Simulation summary

HfO2, recoiling Hf atom, monoclinic baddeleyite structure, axes a < b < c, β = 99°, bonded to 7 O, 192-atom cell at 0 K, kicked along [-1 -0.09 0.02], 47° from pointing at a bonded neighbour, on a line that passes 0.8 Å from the O atom 3.5 Å ahead
functional: r²SCAN molecular dynamics
remark: not checked against measurements
stored energy of the relaxed damage for a recoil energy of 51.4 eV: 11.92 eV